| formula | symmetry | method | result |
|---|---|---|---|
| orthorhombic Y4IrSe2S | Imma | r²SCAN | states at Fermi level with spin-orbit coupling 0.53 per eV per atom |
| monoclinic Ba8Ag2Au | C2/m | r²SCAN | states at Fermi level with spin-orbit coupling 0.86 per eV per atom |
| rhombohedral Ta3V8Ir | R3m | r²SCAN | states at Fermi level with spin-orbit coupling 0.73 per eV per atom; cohesive energy with spin-orbit coupling 5.70 eV/atom |
| cubic Ba2UVS6 | Fm-3m | r²SCAN | states at Fermi level with spin-orbit coupling 0.32 per eV per atom |
| orthorhombic CaHf2F11 | Ibam | r²SCAN | states at Fermi level with spin-orbit coupling 0.73 per eV per atom; cohesive energy with spin-orbit coupling 5.44 eV/atom |
| tetragonal RhIrAl2 | P4/mmm | r²SCAN | states at Fermi level with spin-orbit coupling 0.30 per eV per atom; cohesive energy with spin-orbit coupling 5.80 eV/atom |
| orthorhombic Ba2AuZn | Amm2 | r²SCAN | states at Fermi level with spin-orbit coupling 0.78 per eV per atom |
| orthorhombic Ti8IrSn2 | Immm | r²SCAN | states at Fermi level with spin-orbit coupling 0.84 per eV per atom |
| G-phase Ta6Fe16Si7 | Fm-3m | r²SCAN | states at Fermi level with spin-orbit coupling 0.56 per eV per atom; cohesive energy with spin-orbit coupling 5.53 eV/atom |
| orthorhombic ordered In0.8Ga0.2Sn | Cmmm | r²SCAN | states at Fermi level with spin-orbit coupling 0.50 per eV per atom |
| cubic Yb3GaC | Pm-3m | r²SCAN | states at Fermi level with spin-orbit coupling 3.07 per eV per atom |
| Ni2AuSe3 | P-3m1 | r²SCAN | states at Fermi level with spin-orbit coupling 0.26 per eV per atom |